Calculated properties

Fe₂BaS₄ (P4/nbm) / DFT-r2SCAN / ΔEf -1.18 eV atom⁻¹
Ga₄O₃ (P2₁2₁2₁) / DFT-r2SCAN / ΔEf -1.39 eV atom⁻¹
CsCuF4 (I4/mcm) / PBE0 / ΔEf -2.02 eV atom⁻¹
SrAgAuGe (Imm2) / DFT-r2SCAN / ΔEf -0.54 eV atom⁻¹
BiSn₂Nb (Fmmm) / r²SCAN+rVV10 / ΔEf 0.06 eV atom⁻¹
PtBa₂SiO₆ (C2/c) / DFT-r2SCAN / ΔEf -2.46 eV atom⁻¹
BiMoO4 (C2/c), no spin / r²SCAN+rVV10 / ΔEf -1.79 eV atom⁻¹
HfBiYO₅ (P2₁/c) / r²SCAN+rVV10 / ΔEf -3.06 eV atom⁻¹
Nb₂TiMg (P4/nmm), no spin / DFT-r2SCAN / ΔEf 0.15 eV atom⁻¹
ScIn2N3 (Cm) / DFT-r2SCAN / ΔEf -0.69 eV atom⁻¹
Cu₅YS₄ (P2/c) / r²SCAN+rVV10 / ΔEf -0.76 eV atom⁻¹
BiSn₂F (P1) / r²SCAN+rVV10 / ΔEf -0.86 eV atom⁻¹
Zn₂N (P3̄) / DFT-r2SCAN / ΔEf 0.06 eV atom⁻¹
SnTi₂O₄ (P2₁/c) / r²SCAN+U+rVV10 / ΔEf -2.55 eV atom⁻¹
HfGdB₄ (P6/mmm) / DFT-r2SCAN / ΔEf -0.82 eV atom⁻¹
FrAu (Pm-3m) / DFT-r2SCAN / ΔEf -0.30 eV atom⁻¹
Nb₄LiO₅ (Pmmn), no spin / DFT-r2SCAN / ΔEf -2.17 eV atom⁻¹
PtSi₂As₄ (R3̄) / r²SCAN+rVV10 / ΔEf -0.30 eV atom⁻¹
NbCo₂BaN₃ (Pmc2₁) / DFT-r2SCAN / ΔEf -0.65 eV atom⁻¹
SnAlIn (P4/nmm) / DFT-r2SCAN / ΔEf 0.15 eV atom⁻¹
Ti₂AsF (P4bm) / r²SCAN+rVV10 / ΔEf -1.75 eV atom⁻¹
Be₂CdO₃ (C2/c) / DFT-r2SCAN / ΔEf -2.36 eV atom⁻¹
Ga₃S₄ (P2₁/c) / r²SCAN+rVV10 / ΔEf -0.75 eV atom⁻¹
RuNb₂MgSe₆ (C2/m) / r²SCAN+rVV10 / ΔEf -0.91 eV atom⁻¹